At the r2SCAN+U with independent particles and HSE06's gap level, crednerite (MnCuO2) (gap: HSE06, wavelength: 589, thickness: 50) shows a spread of the onset of absorption between polarisations of 0.13 eV, an absorption coefficient at 589 nm of 0.00 per μm, a limiting solar efficiency of a film 50 nm thick of 6.5 % and an electronic permittivity by independent particles of 5.76.